Computed values

Calculations on the reaction O-[C5H13O2Si]* + Hf(NMe2)4 → O-Hf(NMe2)3* + [C5H13O2Si]NMe2 (Hf(NMe2)4 = tetrakis(dimethylamido)hafnium) at a full inhibitor layer of trimethoxy(propyl)silane (bound by Si(nPr)(OMe)3 + H* → SiC5H13O2* + CH4O; 2.8 per nm²), less one molecule per cell, on amorphous SiO2 with 4.1 OH per 100 Å² of surface (slab cell with a surface area of 1.45 nm²) with HSE06-D3(BJ)//r2SCAN+rVV10 (remark: not checked against measurements; an unconfirmed saddle; one patch of a glass that a learned potential made; the slab has a lower form) yield a transition-state energy (relative to the separated reactants) of 1.46 eV and an activation barrier (from the adsorbed state) of 2.33 eV.
With r2SCAN+rVV10, we obtain for the reaction Hf(NMe2)4 → Hf(NMe2)3* + NMe2* (Hf(NMe2)4 = tetrakis(dimethylamido)hafnium) at a full inhibitor layer of diethyl sulfide (bound by Et2S → C2H5S* + C2H5*; 2.5 per nm²) on bare Ru(0001) (1.57 nm² cell) (remark: not checked against measurements; an unconfirmed saddle; the inhibitors move aside, over an unknown barrier) a transition-state energy (relative to the separated reactants) of 0.62 eV, an activation barrier (from the adsorbed state) of 1.51 eV and a shift of the transition-state energy by the inhibitor (inhibited less uninhibited surface, each at its best site) of 3.81 eV.